Simulation summary

crystal  case  theory  remark  lg θ_eq for molecular adsorption at 250 °C, with no reactions considered
non-crystalline SiO2 with 4.1 surface OH groups per square nanometer  bis(tert-butylimido)bis(dimethylamido)molybdenum adsorbed on a full inhibitor layer of bis(dimethylamino)dimethylsilane (bound by SiMe2(NMe2)2 + H* → SiC4H12N* + C2H7N; 2.1 per nm²), less one molecule per cell,, surface cell area 1.45 nm², p = 10 Pa  transition-state theory on ωB97M-V//r2SCAN+rVV10  not checked against measurements; one patch of a glass that a learned potential made; the reference layer relaxed to a lower form; the slab has a lower form; with estimated vibrations  -7.1